## magnesium niobium cobalt antimonide (MgNb2Co3Sb3) in Cc
r2SCAN results
dNN(Nb–Co): 2.46 Å
dNN(Co–Sb): 2.51 Å
dNN(Mg–Co): 2.65 Å

## sodium thallium rhenium chloride (NaTlReCl6) in P-31c
r2SCAN+rVV10 results
dNN(Re–Cl): 2.36 Å
dNN(Na–Cl): 2.76 Å
dNN(Tl–Cl): 3.12 Å

## intermetallic CaHf4Ir5 in P4/mmm
r2SCAN results
dNN(Hf–Ir): 2.70 Å
dNN(Ca–Ir): 3.16 Å

## Sr3Pd2O5 in Immm
r2SCAN results
dNN(Pd–O): 2.01 Å
dNN(Sr–O): 2.47 Å